{"compound": "W-doped Zn2SnO4 (P4122), 12.5% W_Zn, 3.1×10²¹ cm⁻³", "system": "neutral dopants in a periodic cell, adjacent to 6 O, pure-host r2SCAN lattice, point group 2 at the site", "method": "DFT-r2SCAN", "remark": "not checked against measurements", "change from spin-orbit coupling in the Fermi level's depth in the band (undoped host with as many electrons in rigid bands) [eV]": -0.001}
{"compound": "SiC", "space_group": "F-43m", "system": "fully relaxed (110)[001] shear deformation", "method": "RPBE", "true shear stress (at 28% shear strain) [GPa]": 44.9}
{"compound": "bilayer of BiTeI (Te-Bi-I from the bottom) on BiTeI (I-Bi-Te from the bottom) in AcB CbA stacking", "system": "stacking listed bottom to top, anions in uppercase", "method": "optB86b-vdW", "remark": "not checked against measurements", "valence band maximum relative to the vacuum above [eV]": -5.700, "conduction band minimum relative to the vacuum above [eV]": -4.474}
{"compound": "Ru(0001) (clean)", "system": "band of the wag of CH2 bonded to C and three Ru (one mode per cell) at the reacting site after the step ZnEt2 → ZnEt* + Et*, cell covering 1.0 square nanometres", "method": "DFT-PBEsol", "remark": "such values missed their lab check in r2SCAN+rVV10; the product may have lower forms", "harmonic wavenumber [cm-1]": 1432}
{"compound": "TiAl3", "space_group": "I4/mmm", "system": "Cr on Ti's site, rich limits set by the pure elements or spontaneous vacancies, ignoring other compounds", "method": "optB86b-vdW on r2SCAN geometries", "remark": "not checked against measurements", "solution energy (Ti-rich, Cr from bulk Cr) [eV]": 1.19, "solution energy (Al-rich, Cr from bulk Cr) [eV]": -0.42}
{"compound": "amorphous indium gallium zinc oxide with an atomic ratio of In:Ga:Zn = 1:3:6", "system": "Ga atom (bonded to 4 O; 3.63 Å from the defect) at interstitial H (charge -1; as a hydroxyl; nearest metals Zn at 2.4 Å, Ga at 2.4 Å, Zn at 2.5 Å, Zn at 2.6 Å and Ga at 2.6 Å)", "method": "LAK on r2SCAN geometries", "remark": "such values missed their lab check; a learned potential made the glass; metals trap two of the electrons, and in HSE06 such forms are almost never as stable as charge +1; includes a lasting rearrangement of the glass", "quadrupole coupling C_Q of ⁷¹Ga [MHz]": 12.0}
{"compound": "amorphous HfO2 with 6.7 OH per nm²", "system": "C atom (bonded to 3 H and N; one of 8 alike) of intact adsorbed Zr(NMe2)4, coverage 0.84 per nm²", "method": "r2SCAN ΔSCF on r2SCAN+rVV10 geometries", "remark": "not checked against measurements; one small patch, and a learned potential made the glass; at best metastable, as a reacted form is lower; a bond of the surface opens", "core-level C 1s binding-energy shift (relative to C bonded to 3 H and N in gaseous Zr(NMe2)4, a mean over 8 such atoms) [eV]": -0.56, "initial-state part of the C 1s shift (relative to C bonded to 3 H and N in gaseous Zr(NMe2)4, a mean over 8 such atoms) [eV]": 0.19, "final-state (screening) part of the C 1s shift (relative to C bonded to 3 H and N in gaseous Zr(NMe2)4, a mean over 8 such atoms) [eV]": -0.75}
{"compound": "HfSiO4", "space_group": "I41/amd", "system": "F on O's site next to Y on Hf's site, charge +1, spin 1/2, about Cs symmetry, nucleus: F with 1 Si at 1.66 Å, 1 Y at 2.30 Å and 1 Hf at 2.51 Å, part of the defect, 4.33 Å from the atom with the most spin", "method": "DD-PBE0 on HSE06 geometries", "isotropic ¹⁹F hyperfine coupling a [MHz]": -0.44, "axial ¹⁹F hyperfine coupling b (A∥ = a + 2b) [MHz]": 0.81, "net spin on the atom (in its Voronoi cell) [electrons]": 0.000}
{"compound": "IrCp(CO)2 adsorbed on Ir(211) precovered with 5.5 H per nm²", "system": "1.82 nm² of surface per periodic cell", "method": "optB88-vdW//rev-vdW-DF2", "remark": "the same calculation in rev-vdW-DF2 missed its lab check on clean surfaces; an adsorbate's ring lies on the surface, and has nearly left its metal", "adsorption energy (negative if bound) [eV]": -3.40}
{"compound": "O3 adsorbed on Ge(110), with one H on each top Ge atom", "system": "coverage 0.74 per nm², reacted: split into O2 (on Ge) and O (on Ge), 1 O-O bond opened", "method": "rev-vdW-DF2//r2SCAN+rVV10", "remark": "not checked against measurements; other products may be lower", "reactive adsorption energy from the gas (negative if exothermic) [eV]": -4.23}
{"compound": "a-InGaZnO4 cooled at a rate of 270 × 10¹² K/s", "system": "O atom (neighbours Zn at 2.09 Å (which has 4 O), In at 2.11 Å (5 O), In at 2.19 Å (6 O), In at 2.22 Å (5 O); 2.65 Å from the defect) at an O vacancy (charge 0; the missing O was bonded to 2 In and 1 Ga; nearest metals Ga at 1.7 Å, In at 2.0 Å, In at 2.5 Å, Zn at 2.9 Å and In at 3.0 Å)", "method": "LAK with a full core hole on r2SCAN geometries", "remark": "such values missed their lab check; a learned potential made the glass", "shift of the onset of the O K-edge absorption (relative to the same atom without the defect) [eV]": -0.53, "shift of the centroid of the O K-edge absorption (relative to the same atom without the defect) [eV]": -0.23}
{"compound": "hydroxylated bixbyite Y2O3(111), with 3.1 bridging OH per nm², after adsorbing 2.1 HCl per nm²", "system": "removal of one surface atom as YCl3(g), 1.94 nm² cell", "method": "HSE06//r2SCAN+rVV10", "remark": "not checked against measurements; a rebuilt layer, which a real surface needn't reach; an upper bound", "removal energy (at the easiest site found, with any ligands taken from the surface) [eV]": 7.34}
{"compound": "aqueous reaction of water with the SiO2 model cluster SiF3-OSi(OH)3 that breaks the Si–O bond", "system": "pure water, 2 explicit water molecules added, via the associative pathway", "method": "ωB97M-V/SMD//B3LYP-D4", "remark": "this method missed its lab check", "Gibbs energy barrier at 25 °C (largest rise from the reactants or any minimum reached first) [kJ/mol]": 34.4, "log10 of the Eyring rate per bond in s⁻¹ (25 °C, in pure water)": 6.8}
{"compound": "zinc-blende GaAs", "space_group": "F-43m", "system": "substitutional F impurity at the As site, net magnetization 0 μB (q = +2), 1 μB (q = +1)", "method": "DFT-HSE06", "remark": "one charge is never the lowest (negative U); such values missed their lab check", "relaxation energy (charge +2, from the geometry of charge +1) [eV]": 0.56, "Huang Rhys factor (charge +2, from the geometry of charge +1)": 41, "effective phonon energy (charge +2, along the +2/+1 configuration coordinate) [meV]": 13, "relaxation energy (charge +1, from the geometry of charge +2) [eV]": 0.35, "Huang Rhys factor (charge +1, from the geometry of charge +2)": 27, "effective phonon energy (charge +1, along the +2/+1 configuration coordinate) [meV]": 13}
{"compound": "formation of ScBr2 and SiBrCl3 from ScBr3 and SiCl3 via gas-phase abstraction", "method": "ωB97M-V//ωB97X-D3(BJ)", "remark": "this method missed its lab check on transition metals' reaction enthalpies", "reaction enthalpy at 298 K [kJ/mol]": 20.0, "Gibbs energy of reaction at 100 °C and 1 bar [kJ/mol]": 25.4, "Gibbs energy of reaction at 200 °C and 1 bar [kJ/mol]": 26.7, "Gibbs energy of reaction at 300 °C and 1 bar [kJ/mol]": 27.9, "Gibbs energy of reaction at 400 °C and 1 bar [kJ/mol]": 28.9}
{"compound": "Ru(EtCp)2 adsorbed on bare wurtzite ZnO(10-10)", "system": "0.54 intact molecules per nm²", "method": "r2SCAN+rVV10", "remark": "not checked against measurements", "adsorption energy (negative if bound) [eV]": -1.47}
{"compound": "rutile TiO2", "system": "substitutional Mo impurity at the Ti site, net magnetization 0 μB (q = +2), 1 μB (q = +1)", "method": "DFT-r2SCAN", "remark": "depends on the cell's size", "mass-weighted displacement ΔQ between the charge states (+2/+1) [amu^½ Å]": 2.51, "largest displacement of an atom between the charge states (+2/+1) [Å]": 0.11}
{"compound": "amorphous indium gallium zinc oxide with an atomic ratio of In:Ga:Zn = 1:1:2", "system": "In atom (bonded to 5 O; 3.74 Å from the defect) at an O vacancy (charge +2; the missing O was bonded to 2 In and 2 Zn; nearest metals Zn at 2.3 Å, In at 2.3 Å, In at 2.4 Å, Zn at 2.9 Å and Zn at 3.2 Å)", "method": "LAK on r2SCAN geometries", "remark": "such values missed their lab check, which had only other elements; a learned potential made the glass; includes a lasting rearrangement of the glass", "quadrupole coupling C_Q of ¹¹⁵In [MHz]": -188}
{"compound": "TMS-silylated amorphous SiO2 with 2.1 O-SiMe3 and 2.1 OH per nm²", "system": "C atom (in C7H6O; bonded to H, O and C, and to C of the surface) of reacted benzaldehyde (turned into C8H9O (with CH3 from the slab, on Si)), adsorbate coverage of 0.69 per nm²", "method": "HSE06 ΔSCF on r2SCAN+rVV10 geometries", "remark": "its lab check passed, but had no case like this; one small patch, and a learned potential made the glass; the surface is metastable, as it has a lower form; other products may be lower", "core-level C 1s binding energy (from the vacuum level of the adsorbate-free surface, calibrated to one measured line) [eV]": 291.53}
{"compound": "transition state of the gas-phase abstraction Pt(acac)2 + O → Pt(CH3C(O)CHC(CH2)O)(acac) + OH", "system": "triplet path; acac: acetylacetonate", "method": "ωB97X-D3(BJ)", "magnitude of the imaginary frequency [cm-1]": 1594, "total Hirshfeld charge on the first reactant's atoms [e]": 0.13, "net spin population on the first reactant's atoms": 0.52}
{"compound": "beta-Ga2O3", "space_group": "C2/m", "system": "substitutional Zn impurity at the Ga site next to a substitutional C impurity at the O site, charge 0, spin 1/2, on the Ga site with 4 O at a mean 1.84 Å and the O site with 3 Ga at a mean 1.87 Å, about C1 symmetry, nucleus: C with 1 O at 1.46 Å, 2 Ga at 1.99 to 2.00 Å and 1 Zn at 2.15 Å, part of the defect and with the most spin", "method": "DD-PBE0 on HSE06 geometries", "isotropic ¹³C hyperfine coupling a [MHz]": 80.1, "axial ¹³C hyperfine coupling b (A∥ = a + 2b) [MHz]": 65.9, "net spin on the atom (in its Voronoi cell) [electrons]": 0.655}
{"compound": "diamond cubic Si", "system": "interstitial Cr next to substitutional Zn, charge 0, spin 2, about Cs symmetry, nucleus: Si with 4 Si at 2.33 to 2.42 Å and 1 Cr at 2.54 Å, 2.54 Å from the atom with the most spin, mean of 2 alike", "method": "r2SCAN on HSE06 geometries", "net spin on the atom (in its Voronoi cell) [electrons]": 0.078}
{"compound": "NiCl2 adsorbed on the Si-terminated NiSi2(111) surface pre-covered by 7.8 H nm⁻²", "system": "1.15 nm² of surface per periodic cell", "method": "rev-vdW-DF2", "remark": "this method missed its lab check on clean surfaces; the layer rearranges into a higher form than its reference, and a lower one may exist; it may split as it lands", "adsorption energy (negative if bound) [eV]": -2.49, "change in adsorption energy from the clean surface (positive if weaker) [eV]": 0.69}
{"compound": "HfZrO4", "space_group": "Pc", "system": "substitutional Sc impurity at the Hf site next to a substitutional F impurity at the O site, ordered phase of the alloy, minimum-energy defect configuration at each q", "method": "HSEsol", "remark": "not checked against measurements", "relaxation volume (charge -2, Fermi level at the valence band top) [Å³]": 5.6, "relaxation volume (charge -2, Fermi level at the conduction band bottom) [Å³]": 1.1, "slope of the formation energy with tensile biaxial strain in the (001) plane (charge -2, Fermi level at the valence band top) [meV/%]": 10, "slope of the formation energy with tensile strain under uniaxial stress along [100] (charge -2, Fermi level at the valence band top) [meV/%]": 57}
{"compound": "the aqueous oxidation of the Si-Si bond of Si(OH)3-SiH2CH3 (a cluster model of carbon-doped silicon) by H2O2", "system": "3 further explicit waters, etchant at 1 mol/L, multistep oxidation", "method": "PBE0-D3(BJ)/SMD//B3LYP-D4", "remark": "this method missed its lab check; the change with temperature is unreliable", "log10 of the Eyring rate per bond in s⁻¹ (80 °C, 1 mol/L of etchant)": -2.2}
{"compound": "interstitial H near the interface of SiO2 on relaxed Si0.5Ge0.5(001)", "system": "0.3 Å into the Si0.5Ge0.5 from interface 1, bonded to 2 Si at charge +1, bonded to 1 Si at charge -1", "method": "DFT-HSE06", "remark": "one site in one model; shallow levels aren't counted", "stable charge with the Fermi level at the VBM of Si0.5Ge0.5 [e]": 1, "stable charge with the Fermi level at the CBM of Si0.5Ge0.5 [e]": -1}
{"compound": "ZrSi2", "space_group": "Cmcm", "system": "interstitial O, O incorporated from H2O with loss of H2, at its preferred site coordinated to 1 Si and 1 Zr", "method": "PBEsol on rescaled r2SCAN geometries", "remark": "not checked against measurements", "solution energy (without zero-point energy) [eV]": 1.50, "solution energy (with zero-point energy from r2SCAN) [eV]": 1.29}
{"compound": "NbSi2", "space_group": "P6222", "system": "C40 structure, (0001)[01-10] shear, all other stress components relaxed", "method": "DFT-r2SCAN", "remark": "not checked against measurements", "engineering shear strain at the peak stress [%]": 21}
{"compound": "diffusion of the pair of substitutional Cl and a vacancy on Al sites along the Σ3 (112)[1-10] symmetric tilt grain boundary in CsCl-type NiAl", "method": "RPBE", "remark": "not checked against measurements; the defect's lowest form includes an antisite, and might come apart", "segregation energy from the same defect in bulk NiAl (negative if bound) [eV]": -1.04}
{"compound": "rhombohedral LaAlO3", "space_group": "R-3c", "system": "interstitial H next to interstitial H, charge +2, Ci symmetry, local vibrational mode: the 3rd highest of 5, shared by the defect's H and H", "method": "DFT-r2SCAN", "share of the mode's kinetic energy (on one of the defect's two H)": 0.50, "share of the mode's kinetic energy (on the other of the defect's two H)": 0.48, "angle of the motion from the c axis (for one of the defect's two H) [degrees]": 57}
{"compound": "InAl7N8", "space_group": "Cm", "system": "substitutional Ce impurity at the Al site, atomically ordered alloy, substitution at the 2a Wyckoff site, 4 neighbouring N atoms, average site–N distance 1.91 Å", "method": "r2SCAN with HSE06 band edges", "remark": "not checked against measurements", "highest stable charge [e]": 1, "lowest stable charge [e]": 0.00}
{"compound": "bixbyite In2O3", "system": "substitutional Ir impurity at the In site, charge +2, spin 1, on the In site with 6 O at a mean 2.18 Å, about Ci symmetry, nucleus: O with 1 Ir at 2.02 Å and 3 In at 2.22 to 2.28 Å, 2.02 Å from the atom with the most spin, mean of 2 alike", "method": "r2SCAN on HSE06 geometries", "remark": "in a test radical the isotropic part was over 25% off the all-electron value", "isotropic ¹⁷O hyperfine coupling a [MHz]": -1.76, "axial ¹⁷O hyperfine coupling b (A∥ = a + 2b) [MHz]": -2.28}